Computed values

At the ωB97M-V/C-PCM//B3LYP-D4 level, F⁻-assisted Ge–Si bond oxidation by H₂O₂ in water for the Ge(SiH₃)(OH)₂-SiH₃ cluster model of SiGe (3 additional explicit water molecules, 1 M preassociated etchant, stepwise oxidation) (remark: this method missed its lab check; no saddle was found, so a constrained structure stands in for it) shows a Gibbs energy of the first transition state relative to the separated reactants (Si-F forms, 25 °C) of 39.4 kJ/mol.
At the RPBE//rev-vdW-DF2 level, splitting of SiCl₂(CH₃)₂* into co-products SiCl₂CH₃* and CH₃* on the (0001) face of ruthenium (remark: the path may rise further; only an estimate, as no saddle converged; further bonds break past the saddle) shows an energy of the transition state relative to the gas-phase reactant of 0.86 eV.
According to DLPNO-CCSD(T)/CBS//B3LYP-D4 plus ωB97M-V/SMD solvation, the aqueous cleavage of the Si-N bond of Si(OH)3-NH2 (a cluster model of silicon nitride) by F⁻ with NH4⁺ (3 further explicit waters, etchant at 1 mol/L, its parts already together, an alternative to the lowest path found, associative path) (remark: this method missed its lab check; ωB97M-V's Si-N barriers are far below those from measured etch rates) has a Gibbs energy barrier at 25 °C (largest rise from the reactants or any minimum reached first) of 47.6 kJ/mol.
At the HSE06 on r2SCAN geometries level, an O atom (bonded to 2 In, 1 Ga and 1 Zn; 3.20 Å from the defect) at an O vacancy holding two H (charge +2; as one H on metal and a hydroxyl; the missing O was bonded to 1 In, 1 Ga and 2 Zn; nearest metals In at 1.8 Å, Zn at 2.0 Å, Zn at 2.2 Å, Ga at 2.4 Å and Zn at 3.6 Å) in amorphous In-Ga-Zn-O (In:Ga:Zn = 2:1:1) (remark: such values missed their lab check; a learned potential made the glass; the sign means little, as η is near 1) shows a quadrupole coupling C_Q of ¹⁷O of 1.37 MHz.
At the r²SCAN level, substitutional hydrogen on an oxygen site, H_O, in amorphous indium gallium zinc oxide (In:Ga:Zn = 4:2:3) (remark: a learned potential made the glass; not checked against measurements; in r2SCAN it would probably ionise first at some sites) shows a standard deviation over sites of the lowest single-hop barrier (charge +1, from H on metal to a hydroxyl) of 0.22 eV and a standard deviation over sites of the lowest single-hop barrier (charge +1, H moves among the metals) of 0.55 eV.
According to transition-state theory on r2SCAN+rVV10, MoCl5 adsorbed on a full inhibitor layer of CF3C2H4SH (bound by CF3C2H4SH + NH2* → C3H4SF3* + NH3; 3.4 per nm²), less one molecule per cell, on a-Si₃N₄ with an areal density of 4.3 per nm² for NH₂ and 4.3 per nm² for NH (1.16 nm² surface unit cell, gas-phase pressure of 10 Pa) (remark: not checked against measurements; one patch of a glass that a learned potential made; the reference layer relaxed to a lower form; the slab has a lower form; with estimated vibrations) has a log10 of the equilibrium fractional coverage by the intact molecule, ignoring reactions (400 °C) of -6.6.
According to transition-state theory on r2SCAN+rVV10, the reaction O-H* + Hf(NEtMe)4 → O-Hf(NEtMe)3* + HNEtMe (Hf(NEtMe)4 = tetrakis(ethylmethylamido)hafnium) at a full inhibitor layer of aniline (bound by aniline + OH* → C6H6N* + H2O; 4.2 per nm²) on amorphous HfO₂ with 6.7×10¹⁴ OH/cm² (1.19 nm² surface unit cell, gas-phase pressure of 10 Pa) (remark: not checked against measurements; a surface atom is drawn up, over an unknown barrier; an unconfirmed saddle; crowded by its periodic images; one patch of a glass that a learned potential made; with estimated vibrations) has a log10 of the net rate per site in s⁻¹, ignoring competing reactions (150 °C) of -24.0, a log10 of the net rate per site in s⁻¹, ignoring competing reactions (250 °C) of -20.8 and a log10 of the net rate per site in s⁻¹, ignoring competing reactions (350 °C) of -18.6.
According to RPBE, a regular Si-Si bond near the interface of Si4O5N2 on Si(001) (1.0 Å into the Si from interface 1, total charge 0, reaction: Si-Si + H2O → Si-OH + H-Si) (remark: one path at one site in one model; not checked against measurements) has a forward barrier of 2.12 eV, a reverse barrier of 1.66 eV and a reaction energy (final less initial state) of 0.46 eV.